DFT results

With DFT (r2SCAN), we obtain for NbSeBr (No. 160) a V/N of 24.4 Å^3/atom.
Calculations on C12H22CdCl2N4S2 (P-1) with r2SCAN+rVV10 yield a dNN(N–H) of 1.03 Å, a dNN(H–C) of 1.09 Å, a dNN(N–C) of 1.18 Å, a dNN(C–S) of 1.63 Å, a dNN(H–Cl) of 2.08 Å and a dNN(N–Cd) of 2.33 Å.
With r2SCAN+rVV10, we obtain for MnMo2Se4S2 (Cc) a net spin moment of 0.00 μB/atom.
Calculations on UAuCsS3 (No. 63) with r2SCAN+rVV10 yield a net spin moment of 0.33 μB/atom.
Calculations on ZnZrSc2 (No. 44) with DFT (r2SCAN) yield a per-atom electron population of the occupied Sc(3d) states of 1.9, an occupied Sc 3d band center relative to the Fermi level of -1.20 eV, a per-atom electron population of the occupied Zr(4d) states of 3.4, an occupied Zr 4d band center relative to the Fermi level of -1.23 eV, a per-atom electron population of the occupied Zn(3d) states of 9.9 and an occupied Zn 3d band center relative to the Fermi level of -7.22 eV.
Calculations on Ir2Rh4Zr2B (No. 139) with DFT (r2SCAN) yield a DOS at EF with SOC of 0.55 per eV per atom and a cohesive energy with SOC of 6.57 eV per atom.
Calculations on double perovskite barium magnesium rhenium oxide with DFT (r2SCAN) yield a per-atom electron population of the occupied Ba(5p) states of 5.9, an occupied Ba 5p band center relative to the Fermi level of -12.63 eV, a per-atom electron population of the occupied Re(5d) states of 4.0, an occupied Re 5d band center relative to the Fermi level of -6.22 eV, a per-atom electron population of the occupied O(2p) states of 5.1 and an occupied O 2p band center relative to the Fermi level of -4.45 eV.
Calculations on BiAgKRb (No. 38) with r2SCAN+rVV10 yield a V/N of 36.7 Å^3/atom.
With DFT (r2SCAN), we obtain for Mo4V5Nb2 (No. 2) a width of the hyperbolic region of 0.00 eV and an average interband contribution to Im(ε) in the 800–2500 nm range of 49.
Calculations on ordered Ni3Sn0.5Ge0.5 (No. 123) with DFT (r2SCAN) yield an avg. Bader charge (Ni) of -0.13 e, an avg. Bader charge (Sn) of 0.59 e and an avg. Bader charge (Ge) of 0.21 e.
Calculations on Zn2Rh5NiB2 (No. 127) with DFT (r2SCAN) yield an average atomic basin volume of nickel from Bader analysis of 10.6 Å^3, an average atomic basin volume of rhodium from Bader analysis of 15.1 Å^3, an average atomic basin volume of zinc from Bader analysis of 11.0 Å^3 and an average atomic basin volume of boron from Bader analysis of 6.4 Å^3.
Calculations on BeKP3O9 (No. 19) with DFT (r2SCAN) yield a ratio of bulk to shear moduli (K/G) of 1.24, a P-wave velocity VP of 5.54 km/s, a shear wave velocity of 3.46 km/s, an average elastic wave velocity vm of 3.81 km/s, a Debye temperature of 472 K and a minimum lattice thermal conductivity of 1.2 W/(m·K).